Computed values

Zn3Ga4P6 (C222)
functional: HSE06 hybrid DFT
E_f: -0.3 eV/atom